Computed values

According to r2SCAN+U, MoO6Si2 (space group C2/c, monoclinic) (remark: without scattering by spins) has a lattice thermal conductivity along a at 300 K by the Boltzmann equation in r2SCAN+U of 4.25 W/(m K), a lattice thermal conductivity along b at 300 K by the Boltzmann equation in r2SCAN+U of 3.41 W/(m K), a lattice thermal conductivity along c at 300 K by the Boltzmann equation in r2SCAN+U of 6.20 W/(m K), a lattice thermal conductivity in its best direction at 300 K by the Boltzmann equation in r2SCAN+U of 6.32 W/(m K) and a mean lattice thermal conductivity with one isotope of each element at 300 K by the Boltzmann equation in r2SCAN+U of 4.68 W/(m K).

At the Boltzmann equation in r2SCAN level, Be2MgSe3 (space group Cmc21, orthorhombic) (temperature: 300) shows a mean lattice thermal conductivity at 300 K by the Boltzmann equation in r2SCAN of 19.98 W/(m K), a lattice thermal conductivity in r2SCAN at 300 K in the worst direction of 18.3 W/(m K), a ratio of the best direction's lattice thermal conductivity to the worst's at 300 K by the Boltzmann equation in r2SCAN of 1.14, a mean width of the phonons, as a share of their frequency, at 300 K by the Boltzmann equation in r2SCAN of 0.57 % and a share of the lattice thermal conductivity that is tunnelling between modes at 300 K by the Boltzmann equation in r2SCAN of 0.60 %.

At the B3LYP level, BCu2InS4 (space group I-4, tetragonal) (remark: without LO-TO splitting) shows a highest zone-center phonon of 577 cm⁻¹.

At the DFT-r2SCAN level, GePt2Rh (space group Fmmm, orthorhombic) shows a spin polarisation of the current, negative for the minority spin of 0.00 %, a lowest plasma frequency of any direction of 2.78 eV, a highest plasma frequency of any direction of 3.31 eV, a resistivity times mean free path of 13.8 10⁻¹⁶ Ω m², a resistivity times mean free path, along the best axis of 11.7 10⁻¹⁶ Ω m² and a resistivity times mean free path, along the worst axis of 18.0 10⁻¹⁶ Ω m².

At the Boltzmann equation in r2SCAN level, titania-II shows a share of the lattice thermal conductivity that is tunnelling between modes at 300 K by the Boltzmann equation in r2SCAN of 9.90 %, a ratio of the best direction's lattice thermal conductivity to the worst's at 300 K by the Boltzmann equation in r2SCAN of 1.62, a lattice thermal conductivity in its worst direction at 300 K by the Boltzmann equation in r2SCAN of 5.61 W/(m K), a mean width of the phonons, as a share of their frequency, at 300 K by the Boltzmann equation in r2SCAN of 2.78 %, a mean lattice thermal conductivity at 300 K by the Boltzmann equation in r2SCAN of 7.58 W/(m K) and a mean lattice thermal conductivity in r2SCAN at 300 K in grains of 20 nm of 4.16 W/(m K). Experiment gives TiO2 (rutile, P42/mnm) a thermal conductivity of 6.7 W/(m K).

According to Boltzmann equation in r2SCAN+rVV10, with Be's mass set to 43.5, chalcopyrite As2BeSi (temperature: 300, mass of: Be, mass: 43.5) has a mean lattice thermal conductivity at 300 K by the Boltzmann equation in r2SCAN, with one element's mass changed of 63.60 W/(m K), a lattice thermal conductivity in its best direction at 300 K by the Boltzmann equation in r2SCAN, with one element's mass changed of 65.53 W/(m K), a lattice thermal conductivity in its worst direction at 300 K by the Boltzmann equation in r2SCAN, with one element's mass changed of 59.74 W/(m K), a ratio of the best direction's lattice thermal conductivity to the worst's at 300 K by the Boltzmann equation in r2SCAN, with one element's mass changed of 1.10, a mean lattice thermal conductivity with one isotope of each element at 300 K by the Boltzmann equation in r2SCAN, with one element's mass changed of 63.81 W/(m K) and a mean width of the phonons, as a share of their frequency, at 300 K by the Boltzmann equation in r2SCAN, with one element's mass changed of 0.29 %.

According to a model fitted to full electron-phonon transport (PBEsol, on bands fitted to HSE06's, with spin-orbit coupling), CdMg2Se3 (space group Cmc21, orthorhombic) (carriers: holes) has a best power factor with holes, as a mean over directions, by a model fitted to full matrix elements of 6.6 μW/(cm K²).

According to DFT-r2SCAN, CdI6In4 (space group P4/mnc, tetragonal) has a density of 5.37 g/cm³, an energy above competing phases of 6 meV/atom and a cohesive energy of 2.24 eV/atom.

According to DFT-r2SCAN, Li2Ni12Si7 (space group P-6, hexagonal) has a width of the hyperbolic range of photon energy of 0.00 eV, a chroma C* of 5, a lightness L* of 80, a redness a* of 0.00, a yellowness b* of 5 and a least plasma energy over polarisations of 2.37 eV.

At the Boltzmann equation in r2SCAN+rVV10 level, cubic trimagnesium diphosphide shows a mean width of the phonons, as a share of their frequency, in r2SCAN with dispersion forces at 300 K of 1.1 %.

At the DFT-r2SCAN level, AgCd3Sc4 (space group P4/mmm, tetragonal) shows a formation energy of -0.31 eV per atom.

At the r2SCAN+U level, NaSrVF6 (space group P212121) shows a density of 3.53 g/cm³ and an energy above competing phases of 9 meV/atom.

At the phonons alone in r2SCAN, at 300 K level, FN2Ti2 (space group I4/mmm, tetragonal) shows a mean free path of electrons at 300 K in r2SCAN of 3.3 nm.

According to DFT-r2SCAN, O5Sc2Ti (space group Amm2, orthorhombic) has an electronic permittivity by r2SCAN of 4.40.

According to HSE06+D3, Tl2Se (thallous selenide) (space group P31m, trigonal) has a theoretical band gap of 1.08 eV.

According to G0W0@r2SCAN, W5Si3N (space group P63/mcm) (start: r²SCAN) has a lifetime of electrons at 2 eV by G0W0 of 5.7 fs, an inelastic mean free path of electrons at 2 eV by G0W0 of 1.6 nm, a lifetime of holes at 2 eV by G0W0 of 6.2 fs, an inelastic mean free path of holes at 2 eV by G0W0 of 2.1 nm and an inelastic mean free path of electrons at 5 eV by G0W0 of 0.6 nm.